Calculated properties

crystal & symmetry & functional & energy of formation [eV/atom] \\
\hline
LiUGeO5 & C2/c, no. 15 & r²SCAN+U & -2.67 \\
Zr2RhIrAs2 & Pm & r2SCAN & -1.11 \\
Zr7In3 & C2/m & r2SCAN & -0.29 \\
BaCa2Al & P4mm, no. 99 & r2SCAN & -0.09 \\
Ti2ZnC & R-3m, no. 166 & r2SCAN & -0.65 \\
SrAuScTe3 & Cmcm & r²SCAN+rVV10 & -1.25 \\
Li3Y2ScS6 & C2/m, no. 12 & r2SCAN & -2.08 \\
RuPt5 & C2/m, no. 12 & r2SCAN & 0.01 \\